Al3Ba3Ge2H3Si (R3) by PBE → energy of mixing from BaAlGeH and BaAlSiH in the P3m1 structure 0.017 meV/atom